Simulation summary

Q: What does r²SCAN give for Au<sub>7</sub>Ni<sub>2</sub> in #162?
A: The density is 17.16 g/cm³, the mean distance to the nearest neighbour is 2.724 Å, the lattice constant a is 4.960 Å, the lattice constant c is 6.797 Å and the mean distance from the Ni site to its 12 nearest neighbours is 2.791 Å.

Q: What does HSE06+D3 give for TeSe in #1?
A: The lattice constant a is 4.434 Å, the lattice constant b is 4.518 Å, the lattice constant c is 10.70 Å, the density is 5.444 g/cm³, the mean distance to the nearest neighbour is 2.508 Å and the shortest distance from Se to its first shell of neighbours is 2.377 Å.

Q: What does r²SCAN give for Ca<sub>3</sub>Ir<sub>2</sub>O<sub>6</sub> in #167 (using the Ca<sub>3</sub>Co<sub>2</sub>O<sub>6</sub> cell parameters) (remark: doubtful: the gap is so narrow that the bands may be crossed or inverted)?
A: The theoretical band gap is 0.10 eV.

Task: estimate the r²SCAN result for MnNi<sub>6</sub>Zn in #187 (-1.2% [1-100] uniaxial strain).
Answer: net moment 0.89 μB per atom

Q: What does r2SCAN+D3(BJ) give for C7H5P in Pc (at 1 GPa)?
A: The volume is 10.8 Å³ per atom.

Q: What does MACE-MPA-0 (machine-learned potential) give for Co<sub>4</sub>NiVS<sub>8</sub> in #160?
A: The volume is 14.8 Å³ per atom.

Task: estimate the GGA-PBEsol result for Hf<sub>2</sub>ZrGeO<sub>8</sub> in #121.
Answer: volume 10.7 Å³ per atom

Q: What does GGA-PBEsol give for CrV<sub>2</sub>Te<sub>4</sub> in #12?
A: The density of states within about 0.2 eV of the Fermi level is 0.668 states/eV per atom, the spin polarisation near the Fermi level is 12.39 % and the largest spin moment on one atom is 2.724 μB.

Q: What does r2SCAN+rVV10 give for C<sub>4</sub>Cl<sub>3</sub>CoO<sub>4</sub>Si in #146 (+1.5% [11-20] uniaxial strain)?
A: The energy relative to the unstrained cell is 0.075 meV/atom and the uniaxial stress, positive in tension is 0.088 GPa.

Q: What does HSE give for Mg<sub>3</sub>In<sub>2</sub>O<sub>6</sub> in #160?
A: The energy of formation is -2.15 eV per atom.

Q: What does PBEsol+SOC give for Ba<sub>2</sub>IrZnSe<sub>6</sub> in #225?
A: The density of states within about 0.2 eV of the Fermi level is 0.937 states/eV per atom.

Task: estimate the DFT-LDA result for Zn<sub>8</sub>Se<sub>5</sub>STe<sub>2</sub> in #22.
Answer: density of states within about 0.4 eV of the Fermi level 0.297 states/eV per atom

Q: What does SCAN give for ordered W0.5Mo0.5PSb in Cm, no. 8 (ε_biax = +2.4% in the (001) plane)?
A: The density of states within about 0.2 eV of the Fermi level is 0.214 states/eV per atom.

Q: What does BLYP give for AuCuIn2Pb4 in P3m1 (on the lattice of AuCuIn2Sn4) (remark: doubtful)?
A: The density of states within about 0.2 eV of the Fermi level is 0.374 states/eV per atom.

Q: What does GGA-PBEsol give for InCuFe2S4 in I-42m?
A: The density is 4.601 g/cm³, the mean distance to the nearest neighbour is 2.276 Å, the lattice constant a is 5.331 Å, the lattice constant c is 10.62 Å and the mean distance from the S site to its 4 nearest neighbours is 2.311 Å.

Task: estimate the PET-OMat-S (machine-learned potential) result for Co<sub>3</sub>CuAl<sub>4</sub> in #10 (+2.4% [001] uniaxial strain).
Answer: energy relative to the unstrained cell 4.474 meV/atom and uniaxial stress, positive in tension 4.854 GPa

Q: What does r2SCAN+rVV10 give for Ge7SiC8 in R3m (at 1 GPa)?
A: The change in volume is -0.917 %.

Task: estimate the HSE03 result for CrPt<sub>5</sub> in #6 (+2.4% [010] uniaxial strain).
Answer: density of states within about 0.4 eV of the Fermi level 0.652 states/eV per atom, largest spin moment on one atom 3.474 μB, energy relative to the unstrained cell 9.151 meV/atom and uniaxial stress, positive in tension 7.882 GPa

Q: What does HSE give for YBiO<sub>4</sub> in #141 (using the YVO<sub>4</sub> cell parameters)?
A: The theoretical band gap is 2.70 eV.

Task: estimate the HSE result for Fe<sub>2</sub>Ni<sub>9</sub>Sn in #123.
Answer: density of states within about 0.4 eV of the Fermi level 0.263 states/eV per atom, spin polarisation near the Fermi level -2.68 % and largest spin moment on one atom 3.524 μB

Q: What does SevenNet-0 (machine-learned potential) give for ZrNi<sub>5</sub>As in #123?
A: The shear modulus (Hill average) is 45.11 GPa, the Young's modulus (Hill average) is 124.7 GPa, the elastic constant C11 is 207.7 GPa, the elastic constant C12 is 153.9 GPa, the elastic constant C13 is 159.2 GPa and the elastic constant C33 is 220.1 GPa.

Q: What does GGA-PBEsol give for NaCdI<sub>3</sub> in #148?
A: The theoretical smallest direct gap is 2.426 eV.

Task: estimate the TASK result for LuAgSe<sub>2</sub> in #113.
Answer: hole mass (harmonic mean over directions) 0.519 m_e

Q: What does r²SCAN give for Cr<sub>7</sub>Se<sub>8</sub> in #12 (remark: doubtful: it includes the strain energy of another functional's geometry)?
A: The energy of formation is -0.69 eV per atom.